Calculated properties

Q: What does GGA-PBE give for LaZn5 (space group P6/mmm)?
A: The DOS within ~0.2 eV of E$_F$ is 0.403 states/eV per atom.

Task: estimate the GGA-PBE result for cubic manganese aluminum boride Mn$_3$AlB (space group Pm$\bar{3}$m, #221) (under 10 GPa).
Answer: DOS within ~0.2 eV of E$_F$ 0.929 states/eV per atom and maximum site-projected spin moment 1.635 Bohr magnetons

Task: estimate the LDA result for monoclinic TaW$_7$ intermetallic (space group P2/m, #10) (-2.25% [001] uniaxial strain).
Answer: DOS within ~0.2 eV of E$_F$ 0.413 states/eV per atom

Q: What does r²SCAN give for orthorhombic NiPtGeSi (space group Pmn2$_1$, #31) (constrained to the IrPtGeSi lattice)?
A: The DOS within ~0.2 eV of E$_F$ is 0.330 states/eV per atom.

Task: estimate the SCAN result for tetragonal barium strontium molybdenum oxide BaSrMo$_2$O$_6$ (space group P4/mmm, #123) (remark: doubtful).
Answer: DOS within ~0.2 eV of E$_F$ 0.353 states/eV per atom

Task: estimate the r²SCAN result for Hf1 Nb1 O4 (space group R-3m, rhombohedral) (on the lattice of HfTiO4).
Answer: DOS within ~0.2 eV of E$_F$ 0.956 states/eV per atom

Q: What does vdW-DF2 give for cubic Rh$_2$CdSn intermetallic (space group Fm$\bar{3}$m, #225)?
A: The DOS within ~0.2 eV of E$_F$ is 0.712 states/eV per atom and the average Fermi velocity is 3.537 10⁵ m/s.

Task: estimate the LDA result for rock salt molybdenum mononitride.
Answer: DOS within ~0.2 eV of E$_F$ 0.845 states/eV per atom and average Fermi velocity 6.053 10⁵ m/s